Computed values

We ran HISS on Pt3NiO8 [R-3m] and found that its computed smallest direct gap is 2.418 eV and its hole conductivity effective mass (directional harmonic mean) is 1.973 m_e.

When the (11-20) surface of CdHgZn3Te5 [R3m] (6.6 Å film) is calculated with r²SCAN+D4, the computed smallest direct gap is 1.755 eV.

We ran r²SCAN+D3(BJ)-ATM on an atomically thin sheet of In8S3Se3Te2 [Cm, no. 8] (2 layers) and found that its computed smallest direct gap is 1.329 eV.

When the (11-20) AsLaSbY surface [R3m, no. 160] (8.6 Å film) is calculated with r²SCAN, the computed smallest direct gap is 0.577 eV.

When the (11-20) surface of SrPb2Te3 [P-3m1] (9.2 Å film) is calculated with sX-LDA, the computed smallest direct gap is 1.913 eV.

When an atomically thin sheet of BaC2F2O6Pb2 [R-3m, no. 166] (3 layers) is calculated with HSE, the computed smallest direct gap is 5.320 eV.

When the (100) AgI4Li2Na surface [I-42m, no. 121] (6.6 Å film) is calculated with LDA, the computed smallest direct gap is 2.615 eV.

When an atomically thin sheet of Br2NbS2 [C2/m, no. 12] (1 layer) is calculated with HSE06+D3, the computed smallest direct gap is 2.717 eV.

We ran HSE12 on the (010) GaPSbSr2 surface [P21/m, no. 11] (8.8 Å film) and found that its computed smallest direct gap is 1.409 eV.

We ran HSE on the (010) surface of GeSi5 [P2/c] (10.9 Å film, hydrogen-capped) and found that its computed smallest direct gap is 1.782 eV.

We ran HISS on a sheet of BSe [R3m] (4 layers) and found that its computed smallest direct gap is 4.317 eV.

We ran HSE on the (010) As4In5P surface [Imm2, no. 44] (10.7 Å film) and found that its computed smallest direct gap is 1.430 eV.

We ran HSE on a (101)-oriented film of CaCl2 (about 14 Å thick) and found that its computed smallest direct gap is 6.437 eV.

When AlBMn [C2/m, no. 12] is calculated with r²SCAN+rVV10 (remark: doubtful: the gap is so narrow that the bands may be crossed or inverted), the computed smallest direct gap is 0.649 eV.

We ran sX-LDA on the (110) fergusonite LuNbO4 surface (14.0 Å film) and found that its computed smallest direct gap is 5.068 eV.

When the (010) AsBa2GaSn surface [P21/m, no. 11] (9.2 Å film) is calculated with HSE12, the computed smallest direct gap is 0.474 eV.

We ran r²SCAN+D3(BJ)-ATM on the (010) As2Ga3In2N3 surface [Cm, no. 8] (5.4 Å film) and found that its computed smallest direct gap is 1.063 eV.

When the (11-20) As4BGa4Sb surface [R3m, no. 160] (3.9 Å film) is calculated with HSE, the computed smallest direct gap is 2.256 eV.

We ran r²SCAN+D3(BJ) on BiO2 [C2/c, no. 15] and found that its computed smallest direct gap is 1.738 eV. Experimentally, it has an optical gap of 2.0 eV (monoclinic, powder, UV-Vis diffuse reflectance).

When the (010) Al2Ga2PSb3 surface [Cm, no. 8] (8.4 Å film) is calculated with HSE, the computed smallest direct gap is 1.777 eV.

We ran LDA on the (110) surface of Al3PAsSb [C2221] (11.0 Å film) and found that its computed smallest direct gap is 0.783 eV.

We ran vdW-DF3-opt1 on a (11-20) film of In4NP3 (about 10 Å thick) and found that its computed smallest direct gap is 0.546 eV.

We ran HSE on the (10-10) surface of MgAgCl3 [P-31m] (22.7 Å film) and found that its computed smallest direct gap is 4.576 eV.

We ran HSE06+D3 on Br2Cd [R-3m, no. 166] and found that its computed smallest direct gap is 4.097 eV.

We ran HSE on the (010) Cd4MgSeTe4 surface [Cm, no. 8] (6.8 Å film) and found that its computed smallest direct gap is 2.432 eV.

We ran HSE on AsGa6P5 [P31m, no. 157] and found that its computed smallest direct gap is 1.993 eV.

When HfSeTe [Pm, no. 6] is calculated with HSE06+D3(BJ) (remark: doubtful), the computed smallest direct gap is 0.305 eV.

When the (100) AgCd2GaO4 surface [I-42m, no. 121] (5.1 Å film) is calculated with GGA-PBEsol, the computed smallest direct gap is 0.873 eV.

We ran optB88-vdW on the (10-10) Cd2Pb4Se5Te surface [P-3m1, no. 164] (7.4 Å film) and found that its computed smallest direct gap is 0.752 eV.

When the (010) PRuSe surface [P21/c, no. 14] (5.9 Å film) is calculated with sX-LDA, the computed smallest direct gap is 0.773 eV.

We ran GW (G₀W₀@r²SCAN) on the (100) S3Sr surface [P-421m, no. 113] (6.7 Å film) and found that its computed smallest direct gap is 3.854 eV.

When CaMgS2 [Cmcm, no. 63] is calculated with HSE, the computed smallest direct gap is 4.068 eV.